Calculated properties

When Al<sub>2</sub>GaIn<sub>3</sub>P<sub>2</sub>As<sub>4</sub> (Pm) is calculated with DFT (PBEsol), the direction-averaged hole mass m<sub>h</sub> (harmonic mean) is 0.112 m_0 and the mixing enthalpy with respect to Pm Ga<sub>2</sub>AlPAs<sub>2</sub> and Pm In<sub>2</sub>AlPAs<sub>2</sub> is 6.277 meV atom⁻¹.

When a film with its surfaces parallel to the (100) planes of Mg<sub>2</sub>Ge<sub>3</sub>O<sub>8</sub> (thickness: approx. 10 Å, indexing: ordered cell) is calculated with DFT-LDA (remark: doubtful: the cell isn't fully relaxed), the ionization potential is 5.7 eV.

We ran MACE-MPA-0 (machine-learned potential) on a (11-20)-oriented surface of SrInAl2Sb (P3m1) (9.0 Å slab) and found that its surface formation energy is 0.4 J/m^2.

When the point defect O<sub>i</sub><sup>0</sup> in In<sub>2</sub>GeSiO<sub>7</sub> (Cm) (33 atoms per supercell, pure elements as reference) is calculated with DFT (PBEsol), the defect formation enthalpy ΔH<sub>f</sub> is 1.6 eV.

We ran DFT (PBEsol) on a (0001)-oriented surface of Mo<sub>2</sub>As<sub>2</sub>O (R-3m) (film 12.6 angstroms in thickness) and found that its work function is 4.8 eV.

We ran DFT (PBEsol) on a (110)-oriented surface of CuTi (P4/mmm) (film 7.4 angstroms in thickness) (remark: doubtful: it includes the strain energy of another functional's geometry) and found that its surface formation energy is 1.9 J/m^2.

When the (100) surface of rutile CrO2 (P42/mnm) (11.0 Å film) is calculated with DFT (PBE) (remark: doubtful: it includes the strain energy of another functional's geometry), the surface formation energy is 1.0 J/m^2.

When a sheet of WSSe (R3m) (5 layers) is calculated with DFT (PBE) (remark: doubtful), the work function is 5.6 eV.

When a (010)-oriented surface of Zn<sub>3</sub>Be<sub>3</sub>S<sub>4</sub>Se<sub>2</sub> (Cm) (film 11.2 angstroms in thickness) is calculated with HSE06@PBE, the ionization potential is 6.8 eV.

When a 2D sheet of FeMnP<sub>2</sub>S<sub>6</sub> (C2) (1-layer) is calculated with rev-vdW-DF2, the net magnetic moment μ is 0.8 Bohr magnetons per atom.

When a (100)-oriented surface of Fe<sub>2</sub>CaPAs (I4mm) (film 7.8 angstroms in thickness) is calculated with DFT (PBE) (remark: doubtful), the work function is 4.2 eV.

We ran HSE06 hybrid DFT on a neutral Se vacancy in a sheet of HfSe2 (36-atom cell) and found that its ionization potential is 4.7 eV.

When K2AlBZrO6 (R3m) is calculated with DFT (PBE), the static relative permittivity is 12.

We ran DFT (PBE) on a neutral Sn vacancy (next to 3 Ag and 8 Pd) in AgPd6AuSn4 (P-3m1) (36-atom cell) and found that its density of electronic states g(E) within roughly 0.4 eV on either side of the Fermi level is 0.427 states/eV per atom.

We ran DFT-LDA on a (001)-oriented surface of SnBaGe<sub>2</sub> (Cmcm) (film 5.2 angstroms in thickness) and found that its surface formation energy is 0.6 J/m^2.

When Cd substituting for Al (site 3 of 4) in InAl2N3 (P3m1) (1 in 12) is calculated with DFT (PBE), the unit-cell parameter a is 3.294 Å, the lattice parameter c is 16.04 Å, the average distance from the impurity site to the 4 nearest atoms is 2.264 Å and the change in average atomic volume is 1.759 %.

We ran DFT (PBEsol) on the point defect Va<sub>Ru</sub><sup>0</sup> in Ru<sub>2</sub>Th (I4<sub>1</sub>/amd) (biaxial ε<sub>∥</sub> = +1% on (001), 24 atoms/cell) and found that its mean outward relaxation of the nearest neighbours around the defect is -0.025 Å and its maximum host-atom displacement Δr<sub>max</sub> is 0.082 Å.

We ran DFT (PBE) on a sheet of Hf3ZrSeS7 and found that its ΔH<sub>f</sub> is -1.6 eV per atom.

We ran DFT (PBE) on the (11-20) surface of GeSiCSn (R3m) (3.7 Å film) and found that its CBM depth below vacuum is 3.9 eV.

When a 2D sheet of In<sub>2</sub>Te<sub>3</sub> (indium(III) telluride) (R-3m) (1-layer) is calculated with PBE+D3(BJ), the density of electronic states g(E) within roughly 0.2 eV on either side of the Fermi level is 0.393 states/eV per atom.

When a (010)-oriented surface of monoclinic hafnium oxide (film 7.8 angstroms in thickness) is calculated with DFT (PBEsol), the ionization potential is 3.7 eV.

When the (11-20) surface of B2AlP2As (P3m1) (3.5 Å film) is calculated with HSE06 hybrid DFT, the calculated E<sub>g</sub>^dir is 2.233 eV.

We ran SevenNet-l3i5+D3(BJ) (machine-learned potential) on the (001) surface of BeO (P42/mnm) (12.1 Å film) and found that its surface formation energy is 2.1 J/m^2.

We ran DFT (PBEsol) on VNb<sub>2</sub>TaO<sub>8</sub> (P-1) and found that its density of electronic states g(E) within roughly 0.4 eV on either side of the Fermi level is 0.498 states/eV per atom, its spin polarisation near the Fermi level is 32.21 % and its max. atomic spin moment m<sub>s</sub> is 1.968 μ_B.

We ran DFT (PBE) on cubic silver oxide and found that its unit-cell parameter a is 4.811 Å. Experiment gives it a = 4.7 Å (diffraction).

We ran WC on W substituting for Mo (site 4 of 4) in Mo4SeTe7 (P3m1) (1 in 12) (remark: doubtful: it includes the strain energy of another functional's geometry) and found that its energy of substitution is 0.7 eV.

We ran r2SCAN meta-GGA on BaWO<sub>4</sub> (barium tungstate) (C2/c) and found that its unit-cell parameter a is 7.994 Å, its lattice constant b is 12.66 Å and its lattice parameter c is 5.653 Å.

We ran DFT (PBE) on Sb substituting for Sn in SnGeO4 (I41md) (25% Sb) and found that its unit-cell parameter a is 6.643 Å, its lattice parameter c is 6.198 Å, its average distance from the impurity site to the 6 nearest atoms is 2.052 Å and its change in average atomic volume is 1.590 %.

We ran WC on a (10-10)-oriented surface of hexagonal lithium iodate (film 18.7 angstroms in thickness) and found that its CBM depth below vacuum is 3.4 eV.

When a 2D sheet of CoO<sub>8</sub>I<sub>2</sub> (R-3) (N = 2 layers) is calculated with rev-vdW-DF2, the work function is 8.1 eV.

We ran DFT (PBEsol) on a (100)-oriented surface of orthorhombic nickel germanide (Pnma) (film 10.6 angstroms in thickness) and found that its mean NN distance is 2.343 Å, its slab thickness between the outermost nuclei is 9.885 Å and its shortest interatomic distance is 2.306 Å.

We ran PET-OMat-S+D3(BJ) (machine-learned potential) on CuPt-ordered GaP<sub>0.5</sub>As<sub>0.5</sub> (R3m) and found that its ΔH<sub>f</sub> is -0.3 eV per atom.